Computed values

clean W(110), bis(cyclopentadienyl)dimethylhafnium adsorbed on a full inhibitor layer of 3-hexyne (bound by hexyne → C6H9* + ½ H2; 3.4 per nm²), less one molecule per cell,, 1.48 nm² cell by rev-vdW-DF2//r2SCAN+rVV10 (remark: not checked against measurements) → molecular E_ads, negative for exothermic adsorption -0.67 eV
amorphous SiO2 with 4.1 OH/nm², tetrakis(dimethylamido)hafnium adsorbed on a full inhibitor layer of trimethoxy(phenyl)silane (bound by SiPh(OMe)3 + H* → SiC8H11O2* + CH4O; 2.1 per nm²), less one molecule per cell,, 1.45 nm² cell by HSE06-D3(BJ)//r2SCAN+rVV10 (remark: not checked against measurements; one patch of a glass that a learned potential made; the reference layer relaxed to a lower form; the slab has a lower form) → molecular E_ads, negative for exothermic adsorption -1.14 eV
amorphous HfO2 with 6.7 OH/nm², tetrakis(dimethylamido)hafnium adsorbed, 1.19 nm² cell by rev-vdW-DF2//r2SCAN+rVV10 (remark: not checked against measurements; includes a rearrangement of the surface; one patch of a glass that a learned potential made) → molecular E_ads, negative for exothermic adsorption -1.68 eV
amorphous Si3N4 with surface densities of 4.3 NH2 and 4.3 NH per nm², Si3H8 adsorbed, 1.16 nm² cell by rev-vdW-DF2//r2SCAN+rVV10 (remark: not checked against measurements; one patch of a glass that a learned potential made; the slab has a lower form) → molecular E_ads, negative for exothermic adsorption -0.53 eV
clean Cu(110), HfCl4 adsorbed, 1.08 nm² cell by optB88-vdW//r2SCAN+rVV10 (remark: not checked against measurements) → molecular E_ads, negative for exothermic adsorption -1.75 eV
amorphous Al2O3 with 7.2 OH per nm², PCl3 adsorbed, 1.11 nm² cell by r2SCAN+rVV10 (remark: not checked against measurements; includes a surface proton's move; one patch of a glass that a learned potential made; the slab has a lower form) → molecular E_ads, negative for exothermic adsorption -0.79 eV
clean Ru(0001), tricarbonyl(trimethylenemethane)ruthenium adsorbed on a full inhibitor layer of 1,3-dimethylimidazol-2-ylidene (bound by IMe → C5H7N2* + ½ H2; 3.8 per nm²), 1.57 nm² cell by rev-vdW-DF2//r2SCAN+rVV10 (remark: not checked against measurements) → molecular E_ads, negative for exothermic adsorption -0.45 eV